First-principles data

| compound | case | functional | remark | Ea of the reverse step, with the products adsorbed apart as the reference [eV] | transition-state destabilisation relative to the clean surface, both energies referenced to the gas (positive = less stable) [eV] |
|---|---|---|---|---|---|
| the reaction cyclo[C(CCH)CCHCHCHCH]* → cyclo[C(C)CCHCHCHCH]* + CH* on Mo(110) precovered with 10.7 O per nm² | 1.12 nm² cell | RPBE//rev-vdW-DF2 | the layer has a lower arrangement that the search missed; the barrier may be too high, as the path starts above the reactants' lowest state; the layer rearranges into a higher form than its reference, and a lower one may exist | 1.59 | 2.14 |